We ran HSE06 hybrid DFT on a neutral N vacancy (site 1 of 6) in Sc3In2GaN6 (Amm2) (24-atom cell) and found that its calculated widest band gap in the vicinity of the Fermi level is 0.782 eV and its calculated energy gap between occupied and unoccupied states is 0.000 eV. We ran PET-OMat-S+D3(BJ) (machine-learned potential) on a neutral S vacancy (site 6 of 8) in HfZr2TiS8 (Cm) (24-atom cell, from the pure elements) and found that its defect formation energy is 3.65 eV. We ran DFT-LDA on AlB2-type zirconium diboride and found that its D(E) averaged from about 0.4 eV below to about 0.4 eV above EF is 0.101 states/eV per atom. We ran HSE06 hybrid DFT on Se-site Te in HgPd₅Se (P4/mmm) (on 1 of 4 sublattice sites) (remark: doubtful: it includes the strain energy of another functional's geometry) and found that its substitution energy is -0.40 eV.